Compound	Symmetry	System	Functional	Remark	Result
monoclinic K4InBrCl4	Cm, no. 8	-	DFT-r2SCAN	-	volume 32.3 Å³/atom
MgTiF6	Fm-3m	Au substituting for Mg, 1 in 8	r²SCAN0	-	calculated gap between filled and empty levels 4.306 eV; net spin moment of the cell 1 μB; largest spin moment on one atom 0.722 μB
tetragonal Au8Sn	I4/mmm, no. 139	-	PET-OMat-S (machine-learned potential)	-	volume 18.6 Å³/atom
hexagonal SrCuBi	P-6m2, no. 187	(11-20) face, 4.5 Å film	DFT-r2SCAN	-	mean distance to the nearest neighbour 2.725 Å; distance between the film's outermost nuclei 2.654 Å; shortest distance between two atoms 2.547 Å
tetragonal Cs2CaF4	I4/mmm, no. 139	-	DFT-HSE06	-	volume 21.9 Å³/atom
cubic Rb3CrH6	Fm-3m, no. 225	(110) face, 12.3 Å film	r²SCAN+rVV10	doubtful: it includes the strain energy of another functional's geometry	surface energy 0.42 J/m2
Sr2Ag3In4Sn	P-4m2	neutral Sn-on-In antisite (site 1 of 3), 30-atom cell, from the pure elements	r²SCAN+SOC	doubtful: it includes the strain energy of another functional's geometry	formation energy -0.04 eV
cubic Fr2NaAsBr6	Fm-3m, no. 225	(110) face, 7.8 Å film	GAM	-	electron affinity 3.05 eV